{"formula": "Cl-modified H-Si(111) (originally one H on each top Si, 5.2 Cl/nm² in place of H)", "case": "recoil ejection of Cl from the surface, Cl recoil perpendicular to and away from the surface, outermost site, 1 Cl–Si surface bond, cell area 1.15 nm², 0 K", "xc": "r2SCAN molecular dynamics", "remark": "this method missed its lab check on differences between elements' cohesive energies", "energy threshold for recoil-induced ejection (E_thr) [eV]": 4.83, "minimum recoil energy for ejection over the removal energy at frozen geometry": 1.18}
{"formula": "clean GaN(10-10) surface", "case": "recoil ejection of N from the surface, kick 50° from the outward normal at a random open azimuth to the N atom, which has 3 N-Ga bonds to the surface and is outermost, 0.99 nm² cell at 0 K", "xc": "r2SCAN molecular dynamics", "remark": "not checked against measurements; it probably has to squeeze past another atom", "energy threshold for recoil-induced ejection (E_thr) [eV]": 8.22, "minimum recoil energy for ejection over the removal energy at frozen geometry": 1.19}
{"formula": "initially bare W(110), then modified (added Cl: 7.1 per nm²)", "case": "recoil ejection of Cl from the surface, kick along the outward normal to the Cl atom, which has 3 Cl-W bonds to the surface and is outermost, 0.85 nm² cell at 0 K", "xc": "r2SCAN molecular dynamics", "remark": "this method missed its lab check on differences between elements' cohesive energies; the fragment may still share charge with the slab where its flight was stopped", "energy threshold for recoil-induced ejection (E_thr) [eV]": 4.16, "minimum recoil energy for ejection over the removal energy at frozen geometry": 1.03}
{"formula": "initially bare TiN(100), then modified (N replaced by O: 5.6 per nm²)", "case": "recoil ejection of O from the surface, momentum imparted along the outward normal to O lying 0.16 Å below the uppermost atom and held to the surface by 5 O-Ti bonds, 0.71 nm² surface cell at 0 K", "xc": "r2SCAN molecular dynamics", "remark": "not checked against measurements", "energy threshold for recoil-induced ejection (E_thr) [eV]": 9.09, "minimum recoil energy for ejection over the removal energy at frozen geometry": 1.11}
{"formula": "amorphous SiO2 with 1.4 free OH per nm²", "case": "recoil ejection of O from the surface, kick along the outward normal to the O atom, which has 2 O-Si bonds to the surface and lies 0.64 Å below the highest atom, 1.45 nm² cell at 0 K", "xc": "r2SCAN molecular dynamics", "remark": "not checked against measurements; a learned potential made the glass", "energy threshold for recoil-induced ejection (E_thr) [eV]": 11.0, "minimum recoil energy for ejection over the removal energy at frozen geometry": 1.18}
{"formula": "clean (111) surface of silver", "case": "recoil ejection of Ag from the surface, kick along the outward normal to the Ag atom, which has 9 Ag-Ag bonds to the surface and is outermost, 0.86 nm² cell at 0 K", "xc": "r2SCAN molecular dynamics", "remark": "this method missed its lab check on differences between elements' cohesive energies", "energy threshold for recoil-induced ejection (E_thr) [eV]": 3.68, "minimum recoil energy for ejection over the removal energy at frozen geometry": 1.06}
{"formula": "initially clean Cu(111) with 1.5 F atoms added per nm²", "case": "recoil ejection of Cu from the surface, kick along the outward normal to the Cu atom, which has 9 Cu-Cu and 1 Cu-F bonds to the surface and lies 1.40 Å below the highest atom, 0.66 nm² cell at 0 K", "xc": "r2SCAN molecular dynamics", "remark": "this method missed its lab check on differences between elements' cohesive energies; may be off, as the trajectory didn't conserve energy well; it probably has to squeeze past another atom", "energy threshold for recoil-induced ejection (E_thr) [eV]": 5.69, "minimum recoil energy for ejection over the removal energy at frozen geometry": 1.24}
{"formula": "bare amorphous InGaZnO4", "case": "recoil ejection of O from the surface, kick along the outward normal to the O atom, which has 1 O-In and 1 O-Ga bonds to the surface and is outermost, 1.16 nm² cell at 0 K", "xc": "r2SCAN molecular dynamics", "remark": "not checked against measurements; a learned potential made the glass", "energy threshold for recoil-induced ejection (E_thr) [eV]": 5.86, "minimum recoil energy for ejection over the removal energy at frozen geometry": 1.05}
{"formula": "fluorinated monoclinic ZrO2(001), with 7.5 bridging F per nm²", "case": "recoil ejection of O from the surface, momentum imparted along the outward normal to O lying 0.22 Å below the uppermost atom and held to the surface by 2 O-Zr bonds, 1.07 nm² surface cell at 0 K", "xc": "r2SCAN molecular dynamics", "remark": "not checked against measurements", "energy threshold for recoil-induced ejection (E_thr) [eV]": 10.1, "minimum recoil energy for ejection over the removal energy at frozen geometry": 1.08}
{"formula": "bare α-MoO3(010)", "case": "recoil ejection of O from the surface, kick along the outward normal to the O atom, which has 1 O-Mo bond to the surface and is outermost, 1.29 nm² cell at 0 K", "xc": "r2SCAN molecular dynamics", "remark": "not checked against measurements; may be a few % off, from the pseudopotentials", "energy threshold for recoil-induced ejection (E_thr) [eV]": 7.25, "minimum recoil energy for ejection over the removal energy at frozen geometry": 1.06}
{"formula": "initially bare monoclinic HfO2(-111), then modified (O replaced by 2 Cl: 0.8 per nm²)", "case": "recoil ejection of Cl from the surface, momentum imparted along the outward normal to Cl lying 0.20 Å below the uppermost atom and held to the surface by 2 Cl-Hf bonds, 1.31 nm² surface cell at 0 K", "xc": "r2SCAN molecular dynamics", "remark": "not checked against measurements; the fragment may still share charge with the slab where its flight was stopped", "energy threshold for recoil-induced ejection (E_thr) [eV]": 6.40, "minimum recoil energy for ejection over the removal energy at frozen geometry": 1.12}
{"formula": "bare rutile SnO2(110)", "case": "recoil ejection of O from the surface, PKA: outermost O with 2 O–Sn bonds to the surface, direction: outward normal, cell: 1.29 nm², temperature: 0 K", "xc": "r2SCAN molecular dynamics", "remark": "not checked against measurements; not converged with the k-mesh", "energy threshold for recoil-induced ejection (E_thr) [eV]": 5.91, "minimum recoil energy for ejection over the removal energy at frozen geometry": 1.07}
{"formula": "(100) face of Si0.5Ge0.5 with a dimer reconstruction of 2×1 periodicity and one chemisorbed chlorine per dimer atom", "case": "recoil ejection of Cl from the surface, Cl recoil perpendicular to and away from the surface, outermost site, 1 Cl–Ge surface bond, cell area 1.22 nm², 0 K", "xc": "r2SCAN molecular dynamics", "remark": "not checked against measurements", "energy threshold for recoil-induced ejection (E_thr) [eV]": 3.93, "minimum recoil energy for ejection over the removal energy at frozen geometry": 1.11}
{"formula": "initially clean Ru(0001) with 4.0 Cl atoms added per nm²", "case": "recoil ejection of Cl from the surface, PKA: outermost Cl with 3 Cl–Ru bonds to the surface, direction: outward normal, cell: 0.76 nm², temperature: 0 K", "xc": "r2SCAN molecular dynamics", "remark": "this method missed its lab check on differences between elements' cohesive energies", "energy threshold for recoil-induced ejection (E_thr) [eV]": 3.96, "minimum recoil energy for ejection over the removal energy at frozen geometry": 1.01}
{"formula": "bare Ge(111), with adatoms and rest atoms (2×2)", "case": "recoil ejection of Ge from the surface, kick along the outward normal to the Ge atom, which has 3 Ge-Ge bonds to the surface and lies 0.73 Å below the highest atom, 1.66 nm² cell at 0 K", "xc": "r2SCAN molecular dynamics", "remark": "this method missed its lab check on differences between elements' cohesive energies", "energy threshold for recoil-induced ejection (E_thr) [eV]": 5.92, "minimum recoil energy for ejection over the removal energy at frozen geometry": 1.11}
{"formula": "clean RuAl(110) surface", "case": "recoil ejection of Al from the surface, kick along the outward normal to the Al atom, which has 6 Al-Ru and 4 Al-Al bonds to the surface and lies 0.01 Å below the highest atom, 1.00 nm² cell at 0 K", "xc": "r2SCAN molecular dynamics", "remark": "not checked against measurements; r2SCAN probably overstates the slab's magnetism", "energy threshold for recoil-induced ejection (E_thr) [eV]": 7.42, "minimum recoil energy for ejection over the removal energy at frozen geometry": 1.04}
{"formula": "initially bare Mo(110), then modified (added H: 3.6 per nm²)", "case": "recoil ejection of Mo from the surface, kick along the outward normal to the Mo atom, which has 10 Mo-Mo and 1 Mo-H bonds to the surface and lies 1.07 Å below the highest atom, 0.84 nm² cell at 0 K", "xc": "r2SCAN molecular dynamics", "remark": "this method missed its lab check on differences between elements' cohesive energies; it passes close to another atom", "energy threshold for recoil-induced ejection (E_thr) [eV]": 7.86, "minimum recoil energy for ejection over the removal energy at frozen geometry": 1.05}
{"formula": "bare β-Si3N4(10-10)", "case": "recoil ejection of N from the surface, PKA: outermost N with 2 N–Si bonds to the surface, direction: outward normal, cell: 1.32 nm², temperature: 0 K", "xc": "r2SCAN molecular dynamics", "remark": "not checked against measurements", "energy threshold for recoil-induced ejection (E_thr) [eV]": 9.72, "minimum recoil energy for ejection over the removal energy at frozen geometry": 1.23}
{"formula": "bare TaC(100)", "case": "recoil ejection of C from the surface, kick along the outward normal to the C atom, which has 5 C-Ta bonds to the surface and is outermost, 0.79 nm² cell at 0 K", "xc": "r2SCAN molecular dynamics", "remark": "not checked against measurements", "energy threshold for recoil-induced ejection (E_thr) [eV]": 8.96, "minimum recoil energy for ejection over the removal energy at frozen geometry": 1.02}
{"formula": "monolayer of WSe2", "case": "recoil ejection of Se from the surface, kick 25° from the outward normal at a random open azimuth to the Se atom, which has 3 Se-W bonds to the surface and is outermost, 1.51 nm² cell at 0 K", "xc": "r2SCAN molecular dynamics", "remark": "not checked against measurements", "energy threshold for recoil-induced ejection (E_thr) [eV]": 6.30, "minimum recoil energy for ejection over the removal energy at frozen geometry": 1.08}